Computed values

formula, symmetry, system, method, result
strontium aluminum niobate (Sr2AlNbO6), P4/mmm, -, rSCAN, m_e* 0.42 m_e
TiW6, Fmmm, -1.2% biaxial strain in the (001) plane, EAM (force field), mean atomic volume 15.8 Å³/atom